compound; space group; method; clamped-ion permittivity ε∞ computed with the r2SCAN functional; measured
BiBO3; P21/c; r²SCAN; 4.20; -
tetragonal ordered K0.25Na0.75Li3SiO4; I4/m; r²SCAN; 2.53; -
tetragonal Ga3AgAs2Te2; P-4m2; r²SCAN; 11.53; -
rhombohedral Ba2NF; R-3m; r²SCAN; 4.82; -
Zn3TeS2; Cc; r²SCAN; 6.35; -
triclinic TeSe3O; P1; r²SCAN; 8.71; -
pyrochlore Sc2Si2O7; Fd-3m; r²SCAN; 4.11; -
monoclinic Ba16SbP7O24N8; Cm; r²SCAN; 3.66; -
rhombohedral ordered GeTe0.5Se0.5; R-3m; r²SCAN; 65.11; -
cubic double perovskite NbYBa2O6; -; r²SCAN; 4.43; -
orthorhombic magnesium cadmium sulfide Mg2CdS3; Fdd2; r²SCAN; 4.25; -
orthorhombic ordered As2Se1.5S1.5; Pmc21; r²SCAN; 13.35; -
orthorhombic calcium aluminum antimonide Ca3AlSb3; Pnma; r²SCAN; 10.27; -
yttrium gallium garnet (Ga5Y3O12); -; r²SCAN; 3.83; electronic permittivity 3.72 (garnet)
hexagonal sodium strontium gallium arsenide Na3Sr3GaAs4; P63mc; r²SCAN; 7.33; -
CsTaN2; I-42d; r²SCAN; 5.69; -